Simulation summary

When an O atom (bonded to 1 In, 1 Ga and 1 Zn; 2.83 Å from the defect) at an O vacancy (charge 0; the missing O was bonded to 2 In and 1 Ga; nearest metals Ga at 1.6 Å, In at 1.7 Å, In at 2.5 Å, In at 3.5 Å and In at 3.5 Å) in a-InGaZnO$_{4}$ (cooling rate 270 K/ps) is calculated with LAK on r2SCAN geometries (remark: such values missed their lab check; a learned potential made the glass), the quadrupole coupling C_Q of ¹⁷O is 4.93 MHz.